Computed values

At the r2SCAN+rVV10 level, the (101) surface of Ta3Ir4Al2Sb3 (Fmm2) (remark: may be polar) shows a surface energy of 2.01 J/m2.
According to DFT (r2SCAN), CaFe3B2 (P6/mmm) has an energy of formation of -0.13 eV/atom.
According to the study of a defect in HSE06 (with r2SCAN+rVV10's lattice and size correction), sulfur-site fluorine in ZrSi3S8 (P21/c) has a defect's deepest level by HSE06, from the nearer band edge of 0.24 eV and a F's donor level below the conduction-band bottom, by HSE06 of 0.24 eV.
At the r2SCAN+rVV10 level, the (120) surface of LiAlTeSe (Pna21) shows a surface energy of 0.53 J/m2.
At the DFT (r2SCAN) level, Ca3PI3(100) (I4132) shows a surface energy of 0.29 J/m2.
At the r2SCAN+rVV10 level, GdYBi22As8Te24 (P1) shows an energy of formation of -0.25 eV/atom.
At the DFT (r2SCAN) level, Zr8N5(100) (P-4m2) shows an adsorption energy of F by r2SCAN of -2.83 eV.
At the DFT (r2SCAN) level, the (111) surface of Sc2CuAs (Cmcm) shows a surface energy of 0.93 J/m2.
At the hybrid DFT (HSE06) level, Mg15Ga4O21 (Cm) shows a volume of 9.7 Å³/atom.
According to DFT (r2SCAN), Co4SiP3(10-1) (Pm) (remark: on the P side of (10−1), next to Co, at a higher saddle than the lowest, with the bond at 1.09 Å) has a transition-state energy for splitting H2 in r2SCAN of -0.16 eV.
According to an optimally tuned hybrid with spin-orbit coupling, K2Zn(SO4)2·6H2O (P21/c) has a calculated band gap of 9.34 eV.
At the DFT-PBEsol level, BaPdPt2 (R-3m) shows an energy of formation of -0.61 eV/atom.